First-principles data

Q: What does DFT-PBEsol give for PdIr2Ti3 [P4/mmm]?
A: The computed band gap Eg is 0.00 eV.